{"formula": "ZnPt2TiLa", "sg": "I-4m2", "xc": "SevenNet-l3i5 (machine-learned potential)", "ΔEf [eV per atom]": -0.9}